Calculated properties

Q: What does DFT (LDA) give for Ge4As3PSe4 in P1 (remark: doubtful: it includes the strain energy of another functional's geometry)?
A: The enthalpy of mixing ΔH_mix from the C2/m end members GeAsSe and GePSe is 3.004 meV per atom.